Simulation summary

The neutral V<sub>C</sub> defect (site 1 of 2) in epsilon-W<sub>2</sub>C (27-site supercell) was studied in GGA-PBE, where its near-Fermi-level density of states (DOS, window half-width ≈ 0.4 eV) equals 0.499 states/eV per atom.